atomic H on Si-precovered Ru(10-15) (5.9 Si/nm²) (in-plane cell area 1.35 nm²) was studied in rev-vdW-DF2, where its shortest bond from adsorbate H to surface Ru equals 1.84 Å.